crystal & symmetry & case & functional & remark & formation energy [eV per atom] \\
\hline
ordered Ba$_{0.5}$Ca$_{0.5}$NbO$_3$ & Pmm2 & - & PBEsol & - & -2.92 \\
ordered Ga$_{0.8}$Al$_{0.2}$P & I$\bar{4}$ & - & PET-MAD-S 1.6 (machine-learned potential) & - & -0.56 \\
HfZrAlN$_3$ & P3m1 & - & RPBE & - & -1.28 \\
ordered Ge$_{0.5}$Si$_{0.5}$O$_2$ & P$\bar{6}$m2 & - & LAK & doubtful: it includes the strain energy of another functional's geometry & -2.38 \\
Pd3AuCuSn & P3m1 & - & PBE & - & -0.30 \\
SnZn3S2Se2 & - & sheet & PBE & - & -0.42 \\
Ga$_2$NP & P$\bar{6}$m2 & - & PBEsol & doubtful: it includes the strain energy of another functional's geometry & 0.36 \\
ordered ZnS$_{0.8}$Se$_{0.2}$ & Imm2 & - & SevenNet-0+D3(BJ) (machine-learned potential) & - & -0.83 \\
ordered MgSn$_{0.5}$Ge$_{0.5}$O$_3$ & R3 & - & PBE & - & -2.13 \\
WMoC2 & R-3m & - & PET-OMat-S (machine-learned potential) & - & 0.18 \\
Au2AgSb & P-6m2 & - & PBEsol & - & 0.06 \\
CdSn$_5$S$_6$ & Cmm2 & - & rVV10 & - & -0.46 \\